| Compound | Symmetry | System | Theory | Bader charge of the Hf atom (defect charge +1) [e] |
|---|---|---|---|---|
| InAl3As4 | P-43m | Hf on Al's site, an ordered alloy | r²SCAN | 1.86 |